Computed values

We ran r2SCAN on AgInSn2S6 [C2/m] (element: Sn) and found that its range of the isomer shifts of ¹¹⁹Sn's sites is 0.00 mm/s and its quadrupole splitting of ¹¹⁹Sn is 0.18 mm/s.